Calculated properties

tetragonal intermetallic Ti₂Rh (space group I4/mmm), (001) face, film thickness 9.7 Å by r2SCAN-L → density of states within about 0.2 eV of the Fermi energy 1.501 states/eV per atom